Calculated properties

Fe₂Si₂O₇ (C2/m) by r2SCAN+U -> mean Li half-cell voltage on discharge to 1.5 V 2.19 V, specific capacity Q for Li at potentials ≥ 1.5 V 575 mAh/g, volume expansion on discharge to 1.5 V vs. Li metal 39 %, share of the capacity that could be charge-compensated by complete reduction of iron 100 %